Simulation summary

PET-OMat-S (machine-learned potential) gives ZrHf2Si2N5 [No. 139] a min. optical phonon freq. at Γ (imag. as negative) of -427.9 1/cm. PBEsol predicts that D022 TaAl3 [I4/mmm] (+1% uniaxial strain along [110]) has a min. optical phonon freq. at Γ (imag. as negative) of 161.9 1/cm. MACE-MPA-0 (machine-learned potential) predicts that CuLi2TlO2 [No. 107] has a min. optical phonon freq. at Γ (imag. as negative) of 12.88 1/cm. PBE+D3(BJ) gives YTeCl [No. 186] (on the lattice of BiTeCl) a min. optical phonon freq. at Γ (imag. as negative) of 22.98 1/cm, a mean electronic dielectric constant ε∞ of 5.988, a directionally averaged long-wavelength refractive index of 2.447 and a double refraction (ne − no) of -0.506. PBE+D3(BJ) predicts that Bi2LaLi3 [No. 164] (+2% biaxial strain in the (0001) plane) has a min. optical phonon freq. at Γ (imag. as negative) of 63.07 1/cm. LDA gives Cu2Na [No. 227] (on the lattice of NaAg2) a min. optical phonon freq. at Γ (imag. as negative) of 27.53 1/cm. PET-OMat-S (machine-learned potential) gives Al8C3Si3 [No. 8] a min. optical phonon freq. at Γ (imag. as negative) of 47.17 1/cm. PET-OMat-S (machine-learned potential) predicts that Sn2Pd3Ni3 [No. 25] has a min. optical phonon freq. at Γ (imag. as negative) of 85.27 1/cm. PBEsol gives GaIn3As4 [No. 8] a min. optical phonon freq. at Γ (imag. as negative) of 42.02 1/cm. PBEsol predicts that hcp Mg [P63/mmc] (-2.4% biaxial strain in the (11-20) plane, other dimensions held) has a min. optical phonon freq. at Γ (imag. as negative) of 133.9 1/cm. MACE-MPA-0 (machine-learned potential) predicts that MgPbO3 [Pm-3m] has a min. optical phonon freq. at Γ (imag. as negative) of -234.7 1/cm. PBEsol predicts that Si3C [P-4m2] (+3.6% biaxial strain in the (001) plane, other dimensions held) has a min. optical phonon freq. at Γ (imag. as negative) of 190.8 1/cm. MACE-MPA-0+D3(BJ) (machine-learned potential) predicts that Zn3HgCd2S6 [No. 156] has a min. optical phonon freq. at Γ (imag. as negative) of 20.48 1/cm. PBEsol gives anatase titanium dioxide [No. 141] a min. optical phonon freq. at Γ (imag. as negative) of 139.4 1/cm, a mean electronic dielectric constant ε∞ of 6.716, a directionally averaged long-wavelength refractive index of 2.591 and a double refraction (ne − no) of -0.113. As measured, TiO2 (I41/amd) has an electronic permittivity of 6.25 (anatase, at 600 nm), a refractive index of 2.55 (anatase, in air) and a size of the birefringence of 0.073 (anatase, at 589 nm). PBEsol gives zinc-blende ZnSe [F-43m] (-1.5% biaxial strain in the (001) plane) a min. optical phonon freq. at Γ (imag. as negative) of 213.4 1/cm. SevenNet-0 (machine-learned potential) predicts that ZnMg2O3 [No. 164] (-2% uniaxial strain along [0001]) has a min. optical phonon freq. at Γ (imag. as negative) of 142.4 1/cm. PET-OMAD-S (machine-learned potential) predicts that Sr6N2BiSb [Fm-3m] has a min. optical phonon freq. at Γ (imag. as negative) of 35.43 1/cm. r2SCAN gives LaBa2SbO6 [No. 148] (-2% biaxial strain in the (0001) plane) a min. optical phonon freq. at Γ (imag. as negative) of -54.26 1/cm. MACE-MPA-0 (machine-learned potential) predicts that CoPtCu [I4mm] has a min. optical phonon freq. at Γ (imag. as negative) of 119.0 1/cm. MACE-MPA-0 (machine-learned potential) gives Y2NiCoO6 [P-6m2] (remark: not the ground state) a min. optical phonon freq. at Γ (imag. as negative) of -46.42 1/cm. PBE gives hcp palladium [No. 194] a min. optical phonon freq. at Γ (imag. as negative) of 64.43 1/cm. PBE+D3(BJ) gives zinc silicon nitride (ZnSiN2) [No. 160] a min. optical phonon freq. at Γ (imag. as negative) of 163.0 1/cm. LAK gives Al2AsSb [No. 115] a min. optical phonon freq. at Γ (imag. as negative) of 94.02 1/cm. PET-OMAD-S (machine-learned potential) gives a sheet of BiSbTe3 a min. optical phonon freq. at Γ (imag. as negative) of 40.58 1/cm.